compound; symmetry; system; functional; remark; substitution energy [eV]
Cu2S; I41/amd; Cl substituting for S, under +0.75% of biaxial strain in the (001) plane, 1 in 8; PBE; doubtful: it includes the strain energy of another functional's geometry; 1.08